At the HSE level, a 2D slab of Al₃GaN₃Sb (remark: doubtful) shows a workfunction of 4.60 eV. According to r²SCAN, the (101̄0) surface of InPdPtLa [P6₃mc] (12.0 Å slab) has a workfunction of 3.35 eV. At the HSE level, the (101) surface of HfTa2Ge2 [P4/mbm] (12.5 Å film) shows a workfunction of 3.91 eV. At the r²SCAN level, the (100) surface of AlZn₂CaSi [I4̄m2] (10.0 Å slab) shows a workfunction of 3.81 eV.